First-principles data

Formula & Space group & System & Functional & V/N [Å^3/atom] \\
\hline
Pt2TiS6 & R-3 & at 1.5 gigapascals & PET-OMat-S+D3(BJ) (machine-learned potential) & 17.7 \\
NaKIn2O2 & Cm & - & MACE-MPA-0 (machine-learned potential) & 22.4 \\
Cd2MgTe3 & P3m1 & - & PET-OMAD-S (machine-learned potential) & 33.9 \\
Li2TiBr6 & P-31m & - & vdW-DF-C09 & 23.7 \\
SrBaCs2Te2F2 & P4mm & at 3 gigapascals & GGA-PBEsol & 28.8 \\
Ag4Pd2Ti & C2/m & at 5 gigapascals & PET-OMat-S (machine-learned potential) & 16.0 \\
VInBaF6 & P3m1 & parallel magnetic moments & LDA & 13.8 \\
Y2CoNi3Si4 & P-4m2 & +1% biaxial strain in the (100) plane & GGA-PBEsol & 14.5 \\